We ran DFT (r2SCAN) on a Ge_Sb center (site 1 of 3) in tetragonal Ga4AlSb5 (gallium aluminum antimonide) in I-4m2 (1/15 substitution) and found that its lattice constant a is 4.320 Å, its c lattice constant is 30.58 Å, its mean dopant-site bond length (CN = 4) is 2.470 Å and its change in average atomic volume is -1.508 %.
When the (11-20) surface of TaVMoC2 in R3m (6.0 Å film) is calculated with MACE-MPA-0 (machine-learned potential), the surface energy is 2.80 J/m2.
We ran DFT (PBEsol) on tetragonal Pd-Co-Sn compound PdCoSn4 in P4/mmm and found that its volume is 20.6 A^3/atom.
When a neutral Si vacancy (site 2 of 3) in Ca2CoPt3Si4 in P-4m2 (30-atom cell) is calculated with DFT (r2SCAN), the average outward displacement of the defect's nearest neighbors is 0.009 Å and the maximum host-atom displacement Δr_max is 0.061 Å.